First-principles data

DFT-PBE run on GeHfO8SiZr [No. 82] finished: ΔE_mix vs. I-4 Zr2GeSiO8 and I-4 Hf2GeSiO8 = 0.874 meV per atom